First-principles data

With ωB97M-V//r²SCAN+rVV10, we obtain for the reaction Al(acac)2* + F* → Al vacancy + AlF(acac)2(g) at a top Al atom (originally bonded to 5 F) on α-AlF₃(112̄0) (cell area 1.39 nm²) (remark: not checked against measurements; a state may be metastable) an energy change on desorption of the etch product of 4.93 eV. With ωB97M-V//r²SCAN+rVV10, we obtain for the reaction Hf(CH3)4* → Hf vacancy + Hf(CH3)4(g) at a top Hf atom (originally bonded to 4 O and 3 Cl) on chlorinated monoclinic HfO2(-111), with 9.2 Cl per nm² (1.31 nm² cell) (remark: not checked against measurements; includes the strain of a crowded layer; may include a rearrangement of the surface) an energy change on desorption of the etch product of 1.70 eV. Calculations on the reaction Al(NMe2)3* → Al vacancy + Al(NMe2)3(g) at a top Al atom (originally bonded to 2 O and 2 F) on amorphous Al₂O₃ surface with an F coverage of 7.2 nm⁻² (cell area 1.11 nm²) with ωB97M-V//r²SCAN+rVV10 (remark: not checked against measurements; a state may be metastable; one patch of a glass that a learned potential made; the surface is metastable, as it has a lower form) yield an energy change on desorption of the etch product of 3.22 eV. With rev-vdW-DF2//r²SCAN+rVV10, we obtain for the reaction InI2* + F* → In vacancy + InFI2(g) at a top In atom (originally bonded to 3 O and 3 F) on fluorinated (111) surface of cubic bixbyite In₂O₃, 3.4 F atoms/nm² (cell area 1.78 nm²) (remark: not checked against measurements; a state may be metastable) an energy change on desorption of the etch product of 4.58 eV. With r²SCAN+rVV10, we obtain for the reaction Mg(PMe3)2* + 2 Cl* → Mg vacancy + MgCl2(PMe3)2(g) at a top Mg atom (originally bonded to 5 Cl) on MgCl₂ (101̄4) surface (cell area 1.56 nm²) (remark: not checked against measurements; a state may be metastable) an energy change on desorption of the etch product of 2.55 eV. Calculations on the reaction La(CH3COO)* + 2 F* → La vacancy + LaF2(CH3COO)(g) at a top La atom (originally bonded to 9 F) on LaF₃ (0001) surface (cell area 1.33 nm²) with r²SCAN+rVV10 (remark: not checked against measurements) yield an energy change on desorption of the etch product of 6.14 eV. With RPBE//r²SCAN+rVV10, we obtain for the reaction Hf(CH3CN)* + 4 F* → Hf vacancy + HfF4(CH3CN)(g) at a top Hf atom (originally bonded to 6 F) on HfF4(100) (1.52 nm² cell) (remark: not checked against measurements) an energy change on desorption of the etch product of 1.00 eV. Calculations on the reaction Ga(hfac)3* + 3 H* (on O) → Ga vacancy holding 3 H + Ga(hfac)3(g) at a top Ga atom (originally bonded to 3 O) on bare (010) surface of β-Ga₂O₃ (cell area 1.37 nm²) with r²SCAN+rVV10 (remark: not checked against measurements; crowded by its periodic images; the surface is metastable, as it has a lower form) yield an energy change on desorption of the etch product of 3.94 eV.